Relaxed structures from a DFT study of Sn on Si's site at the Si core of the 90° Shockley partial in SiC (F-43m)

They can include metastable forms and reference structures, such as a clean host or a free molecule. Learned potentials proposed many of the starting structures, and made any amorphous part.

The defect in the dipole's cell (C288Si287Sn, charge -2), relaxed in r2SCAN:
576
Lattice="15.0888 -15.1411 0.0158 16.9147 15.1411 -0.0209 0 0 12.3218" pbc="T T T"
Si 17.455 -12.283 0.016
C 12.052 -10.418 0.01
C 17.393 -10.397 0.01
Si 13.833 -9.777 0.01
C 8.442 -7.884 0.016
Si 15.604 -7.251 0.006
C 15.641 -5.366 0.003
C 20.922 -5.376 0.006
Si 22.693 -4.78 0.022
Si 6.595 -4.71 0.009
Si 17.425 -4.73 0.002
C 22.749 -2.896 0.023
C 27.843 -2.916 0.007
C 6.509 -2.826 0.006
Si 2.87 -2.198 0.013
C 7.755 -0.36 0.044
C 2.603 -0.31 0.038
C 14.3 -0.315 -0.002
Si 0.802 0.321 0.006
C 16.286 2.214 -0.004
C 27.264 2.157 0.005
C 5.881 2.255 -0.003
C 11.076 2.35 -0.005
Si 18.084 2.843 -0.007
Si 29.039 2.83 -0.006
Si 12.834 2.897 0
C 18.158 4.736 0
C 23.55 4.683 0.028
C 12.873 4.767 0.005
Si 25.35 5.331 0.004
Si 14.636 5.376 0.002
Si 19.951 5.354 0.004
C 9.34 7.251 -0.001
C 14.638 7.257 0.005
C 19.967 7.253 0.002
Si 11.106 7.856 0.019
Si 16.403 7.886 0
Si 21.755 7.883 0.006
C 11.08 9.718 0.047
C 16.362 9.775 -0.004
C 21.725 9.783 -0.004
Si 12.826 10.356 0.005
Si 18.127 10.407 -0.007
C 18.026 12.297 -0.015
Si 14.467 12.908 -0.018
Si 6.018 0.352 0.074
Si 10.91 0.499 0.136
Si 23.539 2.758 0.064
Si 24.517 -2.321 0.171
C 25.055 -0.498 0.605
Si 8.826 0.507 1.237
C 26.589 -0.494 1.316
C 13.048 -12.937 1.547
C 14.735 -10.407 1.549
C 20.028 -10.364 1.536
Si 16.502 -9.768 1.549
C 11.129 -7.892 1.545
C 16.487 -7.885 1.546
C 21.77 -7.87 1.544
Si 12.927 -7.254 1.547
Si 18.256 -7.245 1.544
C 12.964 -5.357 1.544
C 18.287 -5.367 1.543
C 7.549 -5.304 1.546
Si 9.371 -4.675 1.516
Si 14.769 -4.728 1.542
Si 20.059 -4.746 1.546
C 20.146 -2.865 1.538
C 9.415 -2.756 1.464
C 14.88 -2.84 1.543
Si 11.344 -2.155 1.523
Si 16.694 -2.202 1.537
C 22.172 -0.378 1.489
C 16.944 -0.317 1.521
Si 18.763 0.314 1.494
Si 30.167 0.311 1.512
C 3.255 2.23 1.539
C 13.656 2.221 1.54
C 18.966 2.204 1.527
C 8.456 2.328 1.486
Si 15.435 2.848 1.539
Si 20.794 2.807 1.532
Si 4.98 2.907 1.525
Si 10.21 2.95 1.53
C 15.501 4.739 1.542
C 20.849 4.712 1.542
C 26.243 4.665 1.539
C 10.224 4.801 1.541
Si 6.692 5.418 1.519
Si 11.995 5.381 1.545
Si 17.28 5.367 1.54
C 17.292 7.26 1.541
C 22.667 7.251 1.549
Si 13.75 7.872 1.547
Si 19.072 7.888 1.54
C 13.712 9.75 1.548
C 19.038 9.786 1.536
Si 15.461 10.394 1.536
Si 20.818 10.426 1.535
C 15.367 12.28 1.524
Si 17.105 12.929 1.524
C 16.88 14.82 1.521
Si 14.81 -12.294 1.552
Si 11.128 -9.805 1.551
Si 23.543 -7.287 1.552
Si 7.544 -7.235 1.558
C 23.538 -5.44 1.56
Si 25.287 -4.835 1.625
C 3.814 -2.818 1.558
Si 21.917 -2.266 1.553
Si 26.961 -2.329 1.554
Si 5.598 -2.149 1.571
C 5.279 -0.263 1.641
C 11.763 -0.298 1.584
Si 3.454 0.342 1.578
Si 13.512 0.326 1.555
Si 26.263 2.728 1.553
Si 22.654 5.329 1.568
C 11.99 7.246 1.556
C 25.26 -2.993 1.715
C 24.382 2.109 1.656
Si 23.916 0.235 1.868
C 9.126 -0.279 2.934
Si 8.613 -2.109 3.029
C 29.273 -0.338 3.011
Si 21.337 0.273 3.018
Si 27.396 0.264 2.963
Si 7.58 2.953 3.027
C 15.71 -12.927 3.092
Si 17.46 -12.283 3.097
C 12.048 -10.426 3.088
C 17.391 -10.401 3.09
Si 13.831 -9.781 3.088
Si 19.145 -9.756 3.085
C 8.442 -7.888 3.095
C 13.821 -7.891 3.085
C 19.127 -7.885 3.085
Si 15.603 -7.254 3.085
Si 20.889 -7.264 3.085
Si 10.239 -7.237 3.084
C 15.642 -5.368 3.082
C 20.897 -5.409 3.087
C 10.261 -5.316 3.072
Si 22.662 -4.84 3.093
Si 12.083 -4.709 3.084
Si 17.426 -4.729 3.081
Si 6.655 -4.64 3.092
C 22.672 -3.015 3.089
C 27.844 -2.904 3.102
C 12.169 -2.811 3.091
C 17.534 -2.847 3.077
C 6.644 -2.668 3.09
Si 2.859 -2.2 3.091
Si 14.032 -2.192 3.086
Si 19.319 -2.218 3.075
C 2.602 -0.309 3.098
C 14.313 -0.312 3.103
C 19.549 -0.331 3.053
Si 0.809 0.322 3.076
Si 10.896 0.347 3.098
Si 16.115 0.321 3.081
C 11.026 2.241 3.063
C 16.295 2.213 3.076
C 21.661 2.16 3.095
C 27.239 2.161 3.065
C 5.822 2.353 3.075
Si 18.093 2.842 3.071
Si 29.027 2.819 3.061
Si 12.803 2.853 3.077
C 12.852 4.737 3.084
C 18.165 4.738 3.077
C 23.547 4.682 3.128
C 7.578 4.807 3.05
Si 25.35 5.326 3.086
Si 9.344 5.402 3.076
Si 14.625 5.362 3.082
Si 19.96 5.358 3.082
C 14.631 7.246 3.085
C 9.336 7.256 3.084
C 19.978 7.266 3.08
Si 11.107 7.848 3.102
Si 16.398 7.881 3.08
Si 21.772 7.903 3.085
C 11.088 9.701 3.129
C 16.358 9.77 3.077
C 21.762 9.828 3.075
Si 12.824 10.357 3.094
Si 18.122 10.404 3.074
C 18.019 12.294 3.066
Si 14.46 12.915 3.056
Si 6.006 0.498 3.218
Si 23.529 2.759 3.185
Si 24.351 -2.345 3.268
C 23.846 -0.513 3.73
Si 8.108 0.505 4.252
C 22.305 -0.498 4.403
C 26.732 -0.382 4.548
C 13.033 -12.941 4.623
Si 14.802 -12.299 4.63
C 14.73 -10.411 4.63
C 20.027 -10.362 4.635
Si 11.147 -9.785 4.629
Si 16.498 -9.77 4.629
C 11.14 -7.885 4.621
C 16.483 -7.887 4.627
C 21.774 -7.876 4.625
Si 12.933 -7.251 4.623
Si 23.543 -7.28 4.639
Si 7.545 -7.235 4.636
Si 18.251 -7.248 4.624
C 12.972 -5.359 4.618
C 18.281 -5.372 4.624
C 23.539 -5.426 4.645
C 7.551 -5.305 4.63
Si 20.052 -4.757 4.623
Si 9.371 -4.674 4.62
Si 14.773 -4.729 4.623
C 20.131 -2.886 4.62
C 3.803 -2.831 4.623
C 14.889 -2.845 4.619
C 9.409 -2.746 4.617
Si 21.898 -2.322 4.611
Si 26.955 -2.273 4.632
Si 11.31 -2.157 4.649
Si 16.698 -2.201 4.617
Si 5.574 -2.147 4.626
C 16.951 -0.317 4.616
Si 3.41 0.335 4.649
Si 13.466 0.337 4.639
Si 18.746 0.318 4.601
Si 30.144 0.308 4.572
C 3.251 2.229 4.626
C 13.651 2.223 4.619
C 18.956 2.209 4.615
C 8.44 2.318 4.559
Si 15.436 2.846 4.615
Si 20.776 2.822 4.62
Si 26.333 2.806 4.637
Si 4.977 2.911 4.625
Si 10.202 2.9 4.6
C 15.5 4.737 4.62
C 20.843 4.723 4.626
C 26.278 4.707 4.621
C 10.216 4.768 4.61
Si 22.647 5.341 4.648
Si 6.697 5.404 4.6
Si 11.988 5.368 4.626
Si 17.281 5.364 4.618
C 11.986 7.236 4.638
C 17.292 7.258 4.619
C 22.665 7.259 4.629
Si 13.748 7.865 4.626
Si 19.072 7.885 4.619
C 13.714 9.741 4.627
C 19.036 9.781 4.613
Si 15.46 10.394 4.615
Si 20.815 10.42 4.613
C 15.364 12.284 4.603
Si 17.104 12.93 4.603
C 16.876 14.822 4.587
Si 25.296 -4.825 4.684
C 25.274 -2.974 4.74
C 5.156 -0.282 4.684
C 11.616 -0.273 4.684
C 24.554 2.141 4.741
Si 24.984 0.26 4.954
C 7.814 -0.297 5.95
Si 21.509 0.263 6.049
C 10.277 -5.35 6.142
Si 8.324 -2.157 6.085
C 19.638 -0.334 6.101
C 29.356 -0.341 6.129
Si 16.111 0.324 6.147
Si 27.562 0.264 6.082
C 21.691 2.161 6.137
Si 7.592 2.929 6.113
C 7.578 4.788 6.134
C 18.025 12.297 6.146
Si 14.466 12.906 6.144
C 15.704 -12.927 6.172
Si 17.453 -12.282 6.174
C 12.052 -10.419 6.172
C 17.39 -10.397 6.17
Si 13.832 -9.777 6.172
Si 19.143 -9.737 6.165
C 8.442 -7.888 6.176
C 13.82 -7.886 6.168
C 19.132 -7.866 6.164
Si 10.242 -7.252 6.16
Si 15.603 -7.251 6.168
Si 20.899 -7.245 6.162
C 15.641 -5.365 6.166
C 20.921 -5.374 6.166
Si 22.692 -4.78 6.182
Si 6.601 -4.703 6.169
Si 12.094 -4.72 6.158
Si 17.425 -4.729 6.164
C 22.748 -2.896 6.184
C 27.842 -2.918 6.168
C 6.521 -2.81 6.162
C 12.205 -2.832 6.154
C 17.535 -2.843 6.16
Si 2.869 -2.198 6.171
Si 14.041 -2.2 6.158
Si 19.33 -2.214 6.152
C 2.599 -0.311 6.19
C 14.323 -0.316 6.154
Si 0.8 0.321 6.164
Si 6.045 0.358 6.176
C 16.29 2.215 6.157
C 27.264 2.156 6.167
C 5.873 2.256 6.151
C 11.086 2.349 6.15
Si 18.087 2.844 6.154
Si 23.539 2.757 6.225
Si 29.039 2.829 6.156
Si 12.839 2.898 6.158
C 18.16 4.737 6.16
C 23.55 4.682 6.189
C 12.873 4.766 6.165
Si 25.35 5.33 6.165
Si 9.346 5.386 6.15
Si 14.637 5.376 6.162
Si 19.953 5.355 6.165
C 9.338 7.243 6.159
C 14.638 7.256 6.166
C 19.968 7.255 6.162
Si 11.103 7.851 6.18
Si 16.402 7.886 6.16
Si 21.757 7.886 6.167
C 11.079 9.715 6.208
C 16.362 9.775 6.156
C 21.73 9.788 6.156
Si 12.824 10.354 6.166
Si 18.126 10.407 6.153
Si 24.516 -2.321 6.332
Si 10.95 0.496 6.271
C 25.054 -0.498 6.767
Si 8.851 0.484 7.266
C 26.588 -0.494 7.478
C 9.418 -2.791 7.577
C 8.46 2.298 7.636
C 13.049 -12.937 7.709
Si 14.81 -12.294 7.713
C 14.736 -10.408 7.711
C 20.028 -10.362 7.693
Si 11.128 -9.805 7.713
Si 16.502 -9.768 7.711
C 11.128 -7.893 7.708
C 16.487 -7.885 7.708
C 21.771 -7.872 7.697
Si 12.926 -7.254 7.71
Si 23.542 -7.288 7.711
Si 7.543 -7.238 7.717
Si 18.256 -7.245 7.706
C 12.964 -5.357 7.707
C 18.287 -5.367 7.704
C 23.538 -5.441 7.719
C 7.548 -5.31 7.704
Si 9.372 -4.693 7.656
Si 14.769 -4.728 7.705
Si 20.058 -4.746 7.707
C 20.145 -2.865 7.699
C 3.818 -2.818 7.715
C 14.88 -2.839 7.706
Si 21.916 -2.266 7.714
Si 26.96 -2.329 7.715
Si 5.605 -2.155 7.723
Si 11.345 -2.155 7.672
Si 16.694 -2.201 7.7
C 22.171 -0.378 7.651
C 11.802 -0.296 7.717
C 16.946 -0.316 7.685
Si 3.46 0.34 7.716
Si 13.536 0.329 7.706
Si 18.764 0.315 7.657
Si 30.169 0.312 7.674
C 3.256 2.228 7.696
C 13.662 2.224 7.699
C 18.967 2.204 7.689
Si 26.263 2.728 7.714
Si 20.794 2.807 7.693
Si 4.979 2.91 7.679
Si 10.212 2.941 7.686
Si 15.439 2.851 7.699
C 15.503 4.74 7.702
C 20.849 4.712 7.703
C 26.243 4.664 7.7
C 10.222 4.794 7.7
Si 22.653 5.328 7.728
Si 6.693 5.414 7.667
Si 11.995 5.379 7.705
Si 17.281 5.368 7.701
C 11.989 7.244 7.717
C 22.666 7.25 7.709
C 17.293 7.261 7.701
Si 13.749 7.871 7.708
Si 19.073 7.889 7.701
C 13.712 9.75 7.709
C 19.039 9.787 7.696
Si 15.461 10.394 7.697
Si 20.819 10.426 7.695
C 15.367 12.28 7.685
Si 17.106 12.929 7.685
C 16.883 14.821 7.682
Si 25.287 -4.836 7.785
C 5.297 -0.269 7.751
C 24.382 2.109 7.817
C 25.259 -2.993 7.876
Si 23.915 0.235 8.029
C 9.231 -0.396 8.885
Si 8.632 -2.16 9.142
Si 27.397 0.265 9.125
Si 13.831 -9.781 9.25
Si 19.148 -9.757 9.246
C 13.82 -7.89 9.247
C 19.128 -7.886 9.245
Si 15.603 -7.253 9.247
Si 20.89 -7.266 9.242
Si 10.237 -7.234 9.245
C 15.641 -5.367 9.244
C 20.898 -5.411 9.246
C 10.255 -5.31 9.231
Si 12.078 -4.705 9.244
Si 17.425 -4.729 9.243
Si 6.654 -4.645 9.249
C 22.672 -3.015 9.249
C 17.533 -2.847 9.24
C 6.647 -2.676 9.242
Si 14.027 -2.19 9.247
Si 19.318 -2.218 9.237
C 19.548 -0.331 9.216
C 29.275 -0.337 9.173
Si 0.819 0.323 9.235
Si 10.921 0.336 9.215
Si 16.113 0.322 9.245
Si 21.336 0.273 9.18
C 11.025 2.238 9.222
C 16.294 2.214 9.238
C 27.24 2.162 9.226
C 5.82 2.356 9.231
Si 18.092 2.842 9.233
Si 29.028 2.819 9.222
Si 12.803 2.853 9.235
Si 7.58 2.973 9.176
C 12.854 4.739 9.244
C 18.164 4.738 9.238
C 7.575 4.823 9.197
Si 25.35 5.326 9.247
Si 9.347 5.407 9.234
Si 14.627 5.363 9.241
Si 19.959 5.358 9.243
C 14.632 7.247 9.245
C 9.338 7.26 9.242
C 19.977 7.265 9.24
Si 16.399 7.881 9.241
Si 21.771 7.901 9.245
C 16.359 9.771 9.237
C 21.761 9.826 9.235
Si 18.124 10.405 9.234
C 18.023 12.295 9.226
Si 14.462 12.916 9.217
C 15.713 -12.927 9.253
Si 17.463 -12.285 9.257
C 12.048 -10.425 9.25
C 17.394 -10.403 9.251
C 8.441 -7.888 9.256
Si 22.663 -4.84 9.253
C 27.845 -2.902 9.263
C 12.161 -2.805 9.251
Si 2.865 -2.201 9.25
C 2.621 -0.308 9.253
C 14.31 -0.31 9.268
Si 5.94 0.496 9.332
C 21.66 2.16 9.257
Si 23.528 2.759 9.346
C 23.547 4.682 9.289
Si 11.108 7.851 9.263
C 11.089 9.703 9.29
Si 12.825 10.359 9.255
Si 24.351 -2.345 9.428
C 23.846 -0.513 9.891
Sn 8.155 0.432 10.44
C 22.305 -0.498 10.565
C 26.732 -0.381 10.709
Si 30.148 0.309 10.732
C 8.453 2.48 10.735
C 16.884 14.823 10.747
C 13.035 -12.94 10.784
Si 14.805 -12.299 10.791
C 14.732 -10.411 10.791
C 20.031 -10.363 10.796
Si 11.146 -9.782 10.791
Si 16.501 -9.772 10.79
C 11.138 -7.878 10.784
C 16.485 -7.888 10.787
C 21.775 -7.873 10.784
Si 23.545 -7.277 10.799
Si 7.543 -7.236 10.797
Si 12.931 -7.248 10.784
Si 18.253 -7.25 10.785
C 12.967 -5.355 10.78
C 18.282 -5.374 10.784
C 23.54 -5.423 10.805
C 7.547 -5.307 10.791
Si 20.053 -4.759 10.784
Si 25.297 -4.824 10.845
Si 9.363 -4.668 10.784
Si 14.771 -4.728 10.784
C 20.131 -2.888 10.781
C 3.804 -2.833 10.784
C 14.884 -2.843 10.782
C 9.393 -2.73 10.788
Si 21.899 -2.323 10.772
Si 26.955 -2.271 10.793
Si 5.577 -2.155 10.788
Si 11.297 -2.154 10.81
Si 16.695 -2.202 10.779
C 11.58 -0.268 10.846
C 16.945 -0.317 10.781
Si 3.414 0.333 10.818
Si 13.45 0.34 10.802
Si 18.743 0.318 10.764
C 3.253 2.228 10.789
C 13.645 2.224 10.781
C 18.954 2.209 10.777
Si 15.433 2.846 10.777
Si 20.775 2.821 10.781
Si 26.334 2.807 10.798
Si 4.98 2.909 10.789
Si 10.221 2.937 10.762
C 15.499 4.737 10.781
C 20.843 4.723 10.787
C 26.277 4.709 10.783
C 10.234 4.797 10.771
Si 22.647 5.34 10.809
Si 6.698 5.409 10.76
Si 11.998 5.383 10.787
Si 17.28 5.364 10.779
C 11.994 7.247 10.799
C 17.291 7.257 10.78
C 22.664 7.257 10.791
Si 13.753 7.871 10.787
Si 19.071 7.884 10.78
C 13.717 9.745 10.788
C 19.036 9.78 10.774
Si 15.462 10.397 10.776
Si 20.815 10.417 10.774
C 15.367 12.287 10.763
Si 17.107 12.931 10.763
C 25.275 -2.972 10.901
C 5.163 -0.282 10.858
C 24.554 2.142 10.902
Si 24.984 0.261 11.114
Si 21.51 0.263 12.209
Si 27.563 0.264 12.243
C 15.705 -12.927 12.334
Si 19.146 -9.739 12.328
C 13.82 -7.885 12.327
C 19.134 -7.867 12.326
Si 10.239 -7.244 12.325
Si 20.901 -7.247 12.325
C 10.27 -5.333 12.312
Si 12.091 -4.715 12.321
C 12.195 -2.827 12.318
C 17.535 -2.844 12.32
Si 8.311 -2.172 12.305
Si 14.034 -2.2 12.321
Si 19.33 -2.215 12.312
C 19.638 -0.335 12.262
C 29.357 -0.34 12.288
Si 16.1 0.324 12.31
C 21.691 2.161 12.298
Si 7.591 2.967 12.292
C 7.574 4.817 12.307
Si 9.349 5.398 12.312
